Crystal; Space group; Functional; Lowest zone-center optical phonon frequency (negative if imaginary) [cm-1]
Li2HgSiS3Se; #8; SevenNet-0 (machine-learned potential); 44.21